{"formula": "rocksalt SiC", "xc": "non-SCC DFTB (tight binding)", "total-energy difference E − E_P63mc [meV/atom]": 892.5}